Simulation summary

GGA-PBE gives ordered HgS0.5Se0.5 [No. 156] (under biaxial strain of -3% in the (0001) plane) a strain normal to the (0001) plane of 2.514 %. MACE-MPA-0 (machine-learned potential) predicts that the scandium bismuth aluminum oxide ScBiAl2O6 [No. 146] (-1.6% strain applied along the [0001] axis) has a volume of 10.7 Å³ per atom. PET-OMat-S+D3(BJ) (machine-learned potential) predicts that ordered Zr0.5Ti0.5O2 [No. 119] (under biaxial strain of +2% in the (001) plane) has an energy relative to the unstrained cell of 8.659 meV/atom and a mean in-plane stress, positive in tension of 5.372 GPa. PBE+U gives As2CoMnO7 [No. 5] a volume of 12.8 Å³ per atom.